Calculated properties

According to DFT (r2SCAN), Ru₂B₃ deposited on AlN(101̄0) has an interface energy of 2.38 J/m².
At the r2SCAN with HSE06 band edges level, Ni₂Ga₃ deposited on ZnO(0001) (remark: this method failed its lab check) shows an electron barrier of -0.33 eV and a hole barrier of 2.83 eV.
At the r2SCAN+rVV10 level, a film of rutile IrO₂(100) on cubic PoO₂(110) (remark: this method failed a lab check: work of separation) shows a work of separation of 1.75 J/m².
According to r2SCAN+rVV10 with HSE06 band edges, P42/mnm TiO2(100) on Fm-3m GeTe(100) has a valence offset (film less substrate) of -3.28 eV and a conduction offset (film less substrate) of -0.19 eV.
At the r2SCAN+rVV10 level, a film of TiSi₂(001) (Fddd) on trigonal SrMg₂Bi₂(0001) (remark: this method failed a lab check: work of separation) shows a work of separation of 1.39 J/m².
According to r2SCAN+rVV10, La(111) on TiN(110) (rock salt structure) has a work of separation of 3.03 J/m², a work of adhesion (at most twice the metal's surface energy) of 1.70 J/m², a contact angle of 0 degrees and a spacing of 2.03 Å.
According to DFT (r2SCAN), a SiGe₃ channel with an amorphous Si₃N₄ dielectric (remark: a learned potential made the glass; this method failed its lab check) has an insulator density of 2.773 g/cm³ and an insulator's optical permittivity of 3.871.
According to HSE06+SOC, an In₀.₁₂₅Ga₀.₈₇₅As₀.₆₈₇₅P₀.₃₁₂₅/GaAs heterostructure grown on GaAs(001) has an electron barrier from the first layer into the second of -0.030 eV, a hole barrier from the first layer into the second of -0.105 eV, a calculated first layer's gap of 1.439 eV and a calculated second layer's gap of 1.304 eV.
According to r2SCAN+rVV10, Pmmn Cu3Sn(001) on P42/ncm AuBr(001) (remark: this method failed a lab check: work of separation) has a work of separation of 0.32 J/m².
According to r2SCAN+rVV10 with HSE06 band edges, a film of hexagonal NiAs(101̄0) on cubic GeTe(110) (remark: this method failed a lab check: a barrier's change between two metals on one substrate) has an electron barrier of 0.49 eV and a hole barrier of -0.21 eV.
At the DFT (r2SCAN) level, Ni₂In₃ deposited on ZnO(0001̄) shows an interface energy of 1.21 J/m².
At the r2SCAN+rVV10 level, a film of CrB-type TaB(010) on tetragonal HfO₂(001) (remark: this method failed a lab check: work of separation) shows a work of separation of 3.03 J/m².
According to r2SCAN with HSE06 band edges, Mg₂Er deposited on CdS(0001) (remark: this method failed its lab check; 4f levels left out) has an electron barrier of -0.65 eV and a hole barrier of 2.81 eV.
According to r2SCAN+rVV10, a film of rhombohedral Y₂C(0001) on rhombohedral SrCN₂(011̄2) has a shortest distance across of 2.30 Å and an interface dipole of 2.41 eV.
At the DFT (r2SCAN) level, amorphous HfO₂ with a Mo₃Cd overlayer (remark: a learned potential made the glass; this method failed a lab check: effective work function on HfO₂) shows an effective work function of 3.828 eV.
At the DFT (r2SCAN) level, Nb deposited on CdZnTe₂(001) shows an interface energy of 0.57 J/m².